DFT results

According to HSE06 with spin-orbit coupling where it matters, at 300 K, CdMg2S5Zn2 (Pmm2, no. 25) (carriers: holes) has a HSE06 density-of-states hole mass m_dh of 1.07 mₑ.

According to r2SCAN meta-GGA, a neutral vacant Ta site in Al5Ru8Ta3 (I4/mmm, no. 139) has a net magnetic moment of the vacancy supercell relative to the pristine supercell of 0.00 Bohr magnetons.

At the r2SCAN meta-GGA level, an isolated Cu impurity in C4Hf3Ta (R-3m, no. 166) shows a solution energy of Cu of 2.31 eV, an E_sol(Cu) at the solubility limit of 2.31 eV, a Cu impurity relaxation volume Ω_rel of 9.2 Å^3 and an enthalpy of solution at saturation relative to that from the pure element of 0.00 eV.

According to r2SCAN meta-GGA, FeHf5Sb2 (I4/mcm, no. 140) has a minimum swap energy ΔE_swap over pairs of unlike atoms of 0.81 eV.